According to PBEsol on HSE06 geometries, the F-Sr pair (F_O–Sr_Hf) in m-hafnium dioxide (charge 0, spin 1/2, on the O site with 3 Hf at a mean 2.08 Å, about C1 symmetry, nucleus: Hf with 7 O at 2.04 to 2.23 Å, 3.08 Å from the atom with the most spin) (remark: this charge is never the stable one; the isotropic part lacks core polarization) has an isotropic ¹⁷⁷Hf hyperfine coupling a of -6.79 MHz and an axial ¹⁷⁷Hf hyperfine coupling b (A∥ = a + 2b) of -0.26 MHz.
According to PBEsol on HSE06 geometries, the W-O pair (W_Hf–O_i) in ordered Hf0.5Zr0.5O2 in Pc, No. 7 (polar orthorhombic phase, Hf and Zr in alternate (001) planes, charge -2, spin 1, about C1 symmetry, nucleus: Hf with 7 O at 2.05 to 2.24 Å, 3.5 Å from the atom with the most spin) (remark: hardly checked against measurements for such a metal; the isotropic part lacks core polarization) has an isotropic ¹⁷⁷Hf hyperfine coupling a of 13.6 MHz and an axial ¹⁷⁷Hf hyperfine coupling b (A∥ = a + 2b) of 0.47 MHz.